[PBEsol] HfSi₃C₄ [P3m1], at 6 gigapascals: orientationally averaged effective hole mass (harmonic average) = 0.348 m0
[rSCAN] ZrTi3Si4 [Pmc21], Pmc21 order with 40% unlike pairs: mean density of states in a window of roughly ±0.4 eV centred on EF = 0.359 states/eV per atom
[r2SCAN] AlCu [Pm3̄m]: mean density of states in a window of roughly ±0.2 eV centred on EF = 0.287 states/eV per atom, mean carrier speed at the Fermi energy = 9.123 10⁵ m/s, structural energy difference relative to the C2/m form = 66.39 meV atom⁻¹
[CHGNet 0.3.0 (machine-learned potential)] Mg5ZnO6 [C2/m], -3.6% uniaxial strain along [100], other dimensions held: E_strain = 10.20 meV atom⁻¹, axial stress under uniaxial loading (tensile positive) = -10.14 GPa
[r2SCAN] cubic tetranickel nitride, (110)-plane biaxial strain: -1%: total magnetic moment per atom = 0.37 Bohr magnetons per atom
[PBE] ordered GaP₀.₃₇₅As₀.₂₅Sb₀.₃₇₅ [Pm], (100) in-plane biaxial strain of +2.4%, no out-of-plane cell relaxation: E_strain = 11.66 meV atom⁻¹, direction-averaged in-plane stress σip (positive for tension) = 3.099 GPa
[PBE] rutile TiO2 [P42/mnm], -1.5% biaxial strain in the (001) plane: lattice strain perpendicular to the (001) planes = 1.011 %
[LDA] ordered K₀.₅Li₀.₅NbSe₂ [P3̄m1]: calculated band gap = 0.59 eV
[PBE] InB₃P₄ [R3m], at 3 gigapascals: a = 3.148 Å, cell length c = 40.01 Å, crystal density = 3.935 g cm⁻³, mean nearest-neighbor separation = 2.025 Å, average distance from the In site to its first coordination shell = 2.673 Å
[PBE] FePtAs [P6̄2m], (0001)-plane biaxial strain: -3.6%: a = 7.116 Å, cell length c = 3.077 Å, crystal density = 12.03 g cm⁻³, mean nearest-neighbor separation = 2.461 Å, shortest center-to-vertex distance in the Fe coordination polyhedron = 2.484 Å, distance from iron to the furthest atom in its first coordination sphere = 3.077 Å
[r2SCAN] KLaRu₂O₆ [I4̄2m], (001)-plane biaxial strain: -0.75%: lattice strain perpendicular to the (001) planes = 0.589 %
[r2SCAN] ScGaO₃ [C2/m] (remark: doubtful: it includes the strain energy of another functional's geometry): formation energy per atom = -2.90 eV/atom